First-principles data

Rb2K2AuICl2 [P2/m] | rev-vdW-DF2 (remark: doubtful) | directionally averaged hole effective mass (harmonic mean): 1.644 m0
Rb₂SrSe₂O₈ [R3̄m] | DFT-PBEsol | enthalpy of formation: -1.61 eV/atom